crystal, space group, case, functional, remark, calculated energy gap [eV]
tetragonal Cd4FeOSe4, "I-4, no. 82", "(100) surface plane, d_slab = 9.1 Å", HSE06, doubtful, 1.18
trigonal FeCo2, "P-3m1, no. 164", -, PBEsol, -, 0.00
rhombohedral Ir2Pd3, "R-3m, no. 166", "(10-11) surface plane, d_slab = 4.7 Å", HSE06, -, 0.00
Ba2Sc2Au2Te3Se3, Pm, -, HSE06, -, 1.21